Computed values

amorphous In2O3 (a-In2O3), O atom (bonded to 3 In; 3.79 Å from the defect) at an O vacancy (charge 0; the missing O was bonded to 4 In; nearest metals In at 1.7 Å, In at 2.2 Å, In at 2.3 Å, In at 2.6 Å and In at 3.8 Å) | LAK on r2SCAN geometries (remark: such values missed their lab check; a learned potential made the glass; it may ionize in a larger cell; includes a lasting rearrangement of the glass) | quadrupole coupling C_Q of ¹⁷O: 4.24 MHz
amorphous In-Ga-Zn oxide (In:Ga:Zn = 3:2:1), O atom (bonded to 1 In, 1 Ga and 1 Zn; 3.19 Å from the defect) at an O vacancy holding one H (charge -1; as H on metal; the missing O was bonded to 2 In and 2 Ga; nearest metals Ga at 1.6 Å, Ga at 1.7 Å, In at 2.5 Å, In at 2.9 Å and In at 3.5 Å) | HSE06 on r2SCAN geometries (remark: such values missed their lab check; a learned potential made the glass; metals trap two of the electrons, and in HSE06 such forms are almost never as stable as charge +1; includes a lasting rearrangement of the glass) | quadrupole coupling C_Q of ¹⁷O: 4.95 MHz
a-InZnO (In:Zn = 5:1), O atom (bonded to 3 In at 2.03 to 2.12 Å), sample 5, generated by quenching, no defect introduced | r²SCAN (remark: such values missed their lab check; a learned potential made the glass) | quadrupole coupling C_Q of ¹⁷O: 5.22 MHz | field-gradient asymmetry η: 0.39
amorphous In-Ga-Zn oxide (In:Ga:Zn = 2:1:1), O atom (bonded to 3 In and 1 Zn; 3.25 Å from the defect) at an O vacancy (charge 0; the missing O was bonded to 2 In, 1 Ga and 1 Zn; nearest metals Ga at 2.2 Å, Zn at 2.2 Å, In at 2.3 Å, In at 2.6 Å and In at 3.0 Å) | LAK on r2SCAN geometries (remark: such values missed their lab check; a learned potential made the glass; includes a lasting rearrangement of the glass) | quadrupole coupling C_Q of ¹⁷O: 1.67 MHz
amorphous In-Ga-Zn oxide (In:Ga:Zn = 1:2:1), O atom (bonded to 3 Ga; 3.51 Å from the defect) at interstitial H (charge -1; as a hydroxyl; nearest metals Zn at 2.5 Å, Zn at 2.5 Å, Ga at 2.6 Å, Ga at 2.6 Å and Ga at 2.9 Å) | HSE06 on r2SCAN geometries (remark: such values missed their lab check; a learned potential made the glass; metals trap two of the electrons, and in HSE06 such forms are almost never as stable as charge +1; includes a lasting rearrangement of the glass) | quadrupole coupling C_Q of ¹⁷O: 5.09 MHz
a-GaZnO (Ga:Zn = 1:2), O atom (bonded to 1 Ga and 2 Zn; 2.66 Å from the defect) at an O vacancy holding one H (charge +1; as H on metal; the missing O was bonded to 2 Ga and 1 Zn; nearest metals Ga at 2.1 Å, Zn at 2.3 Å, Ga at 2.4 Å, Ga at 3.0 Å and Zn at 3.2 Å) | r²SCAN (remark: such values missed their lab check; a learned potential made the glass; includes a lasting rearrangement of the glass) | quadrupole coupling C_Q of ¹⁷O: 5.06 MHz | field-gradient asymmetry η: 0.07
amorphous In-Ga-Zn oxide (In:Ga:Zn = 1:4:1), O atom (bonded to 1 In and 2 Ga at 1.92 to 2.20 Å), defect-free, quenched sample 4 | r²SCAN (remark: such values missed their lab check; a learned potential made the glass) | quadrupole coupling C_Q of ¹⁷O: 3.29 MHz | field-gradient asymmetry η: 0.71
a-GaZnO (Ga:Zn = 2:1), O atom (bonded to 2 Ga and 1 Zn; 3.72 Å from the defect) at interstitial H (charge -1; as a hydroxyl; nearest metals Ga at 2.4 Å, Zn at 2.6 Å, Zn at 2.7 Å, Zn at 3.1 Å and Ga at 3.2 Å) | HSE06 on r2SCAN geometries (remark: such values missed their lab check; a learned potential made the glass; metals trap two of the electrons) | quadrupole coupling C_Q of ¹⁷O: 5.54 MHz
a-GaZnO (Ga:Zn = 5:1), O atom (bonded to 2 Ga and 1 Zn; 3.57 Å from the defect) at interstitial H (charge -1; as a hydroxyl; nearest metals Ga at 2.3 Å, Ga at 2.4 Å, Ga at 2.4 Å, Zn at 2.7 Å and Ga at 3.1 Å) | LAK on r2SCAN geometries (remark: such values missed their lab check; a learned potential made the glass; metals trap two of the electrons; includes a lasting rearrangement of the glass) | quadrupole coupling C_Q of ¹⁷O: 5.81 MHz
a-InZnO (In:Zn = 2:1), O atom (bonded to 2 In and 2 Zn at 1.96 to 2.30 Å), sample 8, generated by quenching, no defect introduced | HSE06 on r2SCAN geometries (remark: such values missed their lab check; a learned potential made the glass) | quadrupole coupling C_Q of ¹⁷O: 1.97 MHz
amorphous Ga2O3, O atom (bonded to 3 Ga; 3.73 Å from the defect) at interstitial H (charge +1; as a hydroxyl; nearest metals Ga at 2.3 Å, Ga at 2.4 Å, Ga at 2.4 Å, Ga at 2.5 Å and Ga at 2.9 Å) | HSE06 on r2SCAN geometries (remark: such values missed their lab check; a learned potential made the glass) | quadrupole coupling C_Q of ¹⁷O: 5.33 MHz
a-InGaO (In:Ga = 2:1), O atom (neighbours Ga at 1.88 Å (which has 4 O), In at 2.06 Å (4 O), In at 2.08 Å (5 O); 2.71 Å from the defect) at an O vacancy holding one H (charge +1; as H on metal; the missing O was bonded to 4 In; nearest metals In at 2.2 Å, In at 2.2 Å, In at 2.5 Å, In at 2.6 Å and Ga at 3.6 Å) | HSE06 on r2SCAN geometries (remark: such values missed their lab check; a learned potential made the glass) | quadrupole coupling C_Q of ¹⁷O: 6.29 MHz | field-gradient asymmetry η: 0.38
a-In–Ga–Zn–O with cation ratio In:Ga:Zn = 1:3:6, O atom (bonded to 1 Ga and 3 Zn; 3.65 Å from the defect) at interstitial H (charge +1; as a hydroxyl; nearest metals Zn at 2.2 Å, Zn at 2.4 Å, Ga at 2.4 Å, In at 2.7 Å and Zn at 2.8 Å) | r²SCAN (remark: such values missed their lab check; a learned potential made the glass) | quadrupole coupling C_Q of ¹⁷O: 2.49 MHz | field-gradient asymmetry η: 0.39
a-InGaO (In:Ga = 1:2), O atom (bonded to 1 In and 2 Ga; 3.18 Å from the defect) at an O vacancy holding one H (charge +1; as H on metal; the missing O was bonded to 2 In and 1 Ga; nearest metals Ga at 1.9 Å, In at 2.7 Å, Ga at 3.0 Å, Ga at 3.2 Å and In at 3.2 Å) | r²SCAN (remark: such values missed their lab check; a learned potential made the glass) | quadrupole coupling C_Q of ¹⁷O: 3.94 MHz | field-gradient asymmetry η: 0.84
a-InZnO (In:Zn = 1:1), O atom (bonded to 4 In at 2.12 to 2.45 Å), sample 5, generated by quenching, no defect introduced | r²SCAN (remark: such values missed their lab check; a learned potential made the glass) | quadrupole coupling C_Q of ¹⁷O: -1.54 MHz | field-gradient asymmetry η: 0.60
a-InGaO (In:Ga = 3:1), O atom (bonded to 2 In and 1 Ga at 1.92 to 2.17 Å), sample 5, generated by quenching, no defect introduced | HSE06 on r2SCAN geometries (remark: such values missed their lab check; a learned potential made the glass) | quadrupole coupling C_Q of ¹⁷O: 3.08 MHz
a-In–Ga–Zn–O with cation ratio In:Ga:Zn = 1:1:4, O atom (bonded to 2 In and 2 Zn at 1.97 to 2.25 Å), sample 6, generated by quenching, no defect introduced | HSE06 on r2SCAN geometries (remark: such values missed their lab check; a learned potential made the glass) | quadrupole coupling C_Q of ¹⁷O: -2.55 MHz
a-In–Ga–Zn–O with cation ratio In:Ga:Zn = 5:1:6, O atom (bonded to 3 In and 1 Zn; 3.96 Å from the defect) at interstitial H (charge +1; as a hydroxyl; nearest metals Zn at 2.2 Å, In at 2.5 Å, Zn at 2.5 Å, In at 2.5 Å and In at 2.6 Å) | LAK on r2SCAN geometries (remark: such values missed their lab check; a learned potential made the glass) | quadrupole coupling C_Q of ¹⁷O: 1.80 MHz
a-In–Ga–Zn–O with cation ratio In:Ga:Zn = 2:3:1, O atom (bonded to 1 In, 1 Ga and 1 Zn; to 1 In, 1 Ga and 2 Zn without the defect; 2.30 Å from the defect) at an O vacancy (charge +2; the missing O was bonded to 2 In and 1 Ga; nearest metals In at 2.1 Å, In at 2.4 Å, Ga at 2.8 Å, Ga at 3.1 Å and Zn at 3.3 Å) | HSE06 on r2SCAN geometries (remark: such values missed their lab check; a learned potential made the glass; includes a lasting rearrangement of the glass) | quadrupole coupling C_Q of ¹⁷O: 4.81 MHz
amorphous InGaZnO4 of low density (5.53 g/cm³), O atom (bonded to 1 In and 2 Ga; 2.90 Å from the defect) at an O vacancy with one H 2.7 Å away (charge -1; as H on metal; the missing O was bonded to 2 In and 1 Zn; the metals nearest to the vacant site are Zn at 1.7 Å, In at 1.7 Å, In at 2.3 Å, Zn at 3.2 Å and In at 3.3 Å) | HSE06 on r2SCAN geometries (remark: such values missed their lab check; a learned potential made the glass; metals trap two of the electrons, and in HSE06 such forms are almost never as stable as charge +1) | quadrupole coupling C_Q of ¹⁷O: 4.17 MHz
a-InZnO (In:Zn = 1:5), O atom (bonded to 4 Zn; 3.27 Å from the defect) at an O vacancy with one H 2.7 Å away (charge -1; as H on metal; the missing O was bonded to 4 Zn; the metals nearest to the vacant site are Zn at 1.6 Å, Zn at 1.7 Å, Zn at 1.7 Å, Zn at 2.8 Å and Zn at 3.1 Å) | r²SCAN (remark: such values missed their lab check; a learned potential made the glass; metals trap two of the electrons, and in HSE06 such forms are almost never as stable as charge +1) | quadrupole coupling C_Q of ¹⁷O: -1.91 MHz | field-gradient asymmetry η: 0.69
amorphous In-Ga-Zn oxide (In:Ga:Zn = 2:1:2), O atom (bonded to 1 In and 2 Ga; 3.69 Å from the defect) at interstitial H (charge +1; as a hydroxyl; nearest metals In at 2.6 Å, In at 2.7 Å, Ga at 2.7 Å, In at 2.8 Å and In at 3.0 Å) | r²SCAN (remark: such values missed their lab check; a learned potential made the glass) | quadrupole coupling C_Q of ¹⁷O: 5.34 MHz | field-gradient asymmetry η: 0.60
a-GaZnO (Ga:Zn = 1:1), O atom (bonded to 2 Ga and 2 Zn; to 2 Ga and 1 Zn without the defect; 3.04 Å from the defect) at an O vacancy (charge 0; the missing O was bonded to 2 Ga and 1 Zn; nearest metals Ga at 1.4 Å, Zn at 1.8 Å, Ga at 2.0 Å, Zn at 3.1 Å and Zn at 3.2 Å) | r²SCAN (remark: such values missed their lab check; a learned potential made the glass) | quadrupole coupling C_Q of ¹⁷O: 3.32 MHz | field-gradient asymmetry η: 0.28
a-In–Ga–Zn–O with cation ratio In:Ga:Zn = 1:1:2, O atom (bonded to 2 In and 2 Zn; 3.11 Å from the defect) at interstitial H (charge -1; as a hydroxyl; nearest metals Zn at 2.4 Å, Zn at 2.4 Å, Zn at 2.5 Å, Zn at 2.8 Å and In at 2.9 Å) | LAK on r2SCAN geometries (remark: such values missed their lab check; a learned potential made the glass; it may ionize in a larger cell; metals trap two of the electrons, and in HSE06 such forms are almost never as stable as charge +1; includes a lasting rearrangement of the glass) | quadrupole coupling C_Q of ¹⁷O: 1.89 MHz